Calculated properties

(111)-oriented copper with 4.6 × 10¹⁴ fluorine atoms/cm² added to its bare surface, recoil ejection of CuF from the surface, kick along the outward normal to the group CuF as a whole with ligands that it shared with its neighbours, which has 9 Cu-Cu and 2 F-Cu bonds to the surface and whose Cu lies 1.45 Å below the highest atom, 0.66 nm² cell at 0 K, one trajectory after a recoil of 5.387 eV by r²SCAN molecular dynamics (remark: may be off, as the trajectory didn't conserve energy well) → net restoring force F acting on the recoiling CuF at 15.4 fs 1.79 eV/Å, net restoring force F acting on the recoiling CuF at 30.9 fs 1.68 eV/Å, net restoring force F acting on the recoiling CuF at 50.48 fs 1.68 eV/Å, net restoring force F acting on the recoiling CuF at 70.04 fs 1.71 eV/Å, net restoring force F acting on the recoiling CuF at 92.92 fs 1.05 eV/Å, net restoring force F acting on the recoiling CuF at 122.34 fs 0.60 eV/Å